Calculated properties

β-gallium(III) oxide, substitutional Li on the Ga site adjacent to substitutional S on the O site, charge +1, spin 1/2, on the Ga site with 4 O at a mean 1.84 Å and the O site with 3 Ga at a mean 1.91 Å, about C1 symmetry, nucleus: O with 3 Ga at 1.84 to 1.97 Å, 2.78 Å from the atom with the most spin by HSE06 (remark: this charge is never the stable one) → p-projected spin magnetization within the atom's PAW sphere 0.062 electrons
zincblende indium(III) phosphide (F-43m), substitutional Mg on the In site adjacent to a P antisite on the In site, charge state +1 by r²SCAN → Bader atomic charge at a single P site (distance to defect centre: 1.3 Å) -0.70 e, Bader atomic charge at a single P site (distance to defect centre: 2.1 Å) 0.06 e, mean Bader charge on 2 P atoms at 3.0 Å from the defect centre -0.55 e, mean Bader charge on 2 P atoms at 3.3 Å from the defect centre -1.05 e, mean Bader charge on 2 In atoms at 3.5 Å from the defect centre 0.82 e, mean Bader charge on 2 In atoms at 3.6 Å from the defect centre 0.82 e
aq. reaction producing HCl + GeH<sub>2</sub>(OH)(OGeH<sub>3</sub>) from HOCl + GeH<sub>2</sub>(OH)(GeH<sub>3</sub>), 1 M in pure H2O, no dissociation, no explicit solvent waters by ωB97M-V/SMD//B3LYP-D4 (remark: checked against only a few measurements) → reaction free energy at 25 °C -285.9 kJ mol⁻¹, reaction electronic energy -290.2 kJ mol⁻¹
an adlayer of Me-amd on Al-terminated Ni2Al3(10-11), 1.21 nm² cell, Me-amd: N,N'-dimethylacetamidinate by r2SCAN+rVV10//rev-vdW-DF2 (remark: not checked against measurements; a forced packing, past saturation) → E<sub>f</sub>/adsorbate (mean) at 5.0 per nm², gas references CH<sub>4</sub>, NH<sub>3</sub> and H<sub>2</sub> 4.23 eV
hexagonal lanthana, substitutional N on the O site adjacent to substitutional Zr on the La site, charge +3, spin 1/2, on the O site with 4 La at a mean 2.39 Å, about C1 symmetry, nucleus: O with 1 N at 1.36 Å and 5 La at 2.61 to 2.94 Å, 1.36 Å from the atom with the most spin by PBEsol on HSE06 geometries → a<sub>iso</sub>(¹⁷O) -10.2 MHz, uniaxial hyperfine constant b of the oxygen-17 nucleus (A∥ = a + 2b) -38.5 MHz, ¹⁷O NQCC -9.43 MHz, spin-up minus spin-down electron count in the atom's Voronoi cell 0.237 electrons
θ-aluminum oxide, substitutional Ga on the Al site adjacent to substitutional N on the O site, q = 0, S = 1/2, Al site (4 O neighbors, d<sub>avg</sub> = 1.77 Å) and O site (3 Al neighbors, d<sub>avg</sub> = 1.79 Å), point group ~C1 by DD-PBE0 on HSE06 geometries → summed spin population Σρ(Al) 0.00 electrons, summed spin population Σρ(Ga) 0.00 electrons, summed spin population Σρ(N) 0.87 electrons, summed spin population Σρ(O) 0.13 electrons
HCHO on Rh(111) with 9.9 preadsorbed CO per nm², periodic surface cell of 1.01 square nanometres by r2SCAN+rVV10//rev-vdW-DF2 (remark: the same calculation in rev-vdW-DF2 missed its lab check on clean surfaces; the slab's lower magnetic state isn't used) → adsorbate binding energy (negative = attractive) -1.05 eV, change in adsorbate binding energy from the clean surface (positive = weakened, negative = strengthened) 0.35 eV
amorphous In-Ga oxide (In:Ga = 2:1), O atom (bonded to 4 In at 2.09 to 2.32 Å), defect-free, quenched sample 5 by r2SCAN with semicore states (remark: such values missed their lab check; a learned potential made the glass; the sign means little, as η is near 1) → ¹⁷O QCC (C_Q) -1.40 MHz
two H at a single O vacancy site in amorphous In Ga Zn oxide with In, Ga and Zn in the atomic ratio 3:1:2, site-averaged by HSE06 (remark: a learned potential made the glass; not checked against measurements) → lowest single-jump barrier, M–H → M′–H, charge 0 0.62 eV
bare GaN(10-10), ordered monolayer of the amine C12H27N (R-NH2 → RNH2*, R = dodecyl), 3.04 molecules per nm², 1 per cell by r2SCAN+rVV10 on rev-vdW-DF2 geometries (remark: this kind of calculation missed its lab check; such changes were mostly too negative; protons moved, so the layer isn't quite the equation's product) → work function change upon coating (vacuum level shift, no band bending) -0.69 eV
α-quartz silicon dioxide, substitutional C on the Si site adjacent to an O vacancy, spin magnetic moments of 1 and 0 μB in charge states -1 and -2, respectively by HSE06 (remark: it has rearranged away from the named sites) → (−1/−2) defect level above the top of the valence band 7.53 eV, (−1/−2) defect level below the bottom of the conduction band 0.29 eV
WO<sub>3</sub> in the amorphous state, reaction W-O + H2O → W-OH + H-O of one molecule with one W-O bond, site selected as typical, W–O distance 1.83 Å, first shell of 6 O for the attacked W and 2 W for the leaving O, W–O–W = 112° by r2SCAN on r2SCAN+rVV10 geometries (remark: barely checked against measurements; a learned potential made the glass; other bonds change too; its cells are open ones, with large voids; probably about 0.2 eV too low, to judge by coupled cluster on molecules; the search is unsure in glasses with a metal; includes the molecule's move from another atom, where it may react more easily; the attacked bond doesn't fully break) → activation energy relative to the molecule's lowest-energy state next to the bond 1.71 eV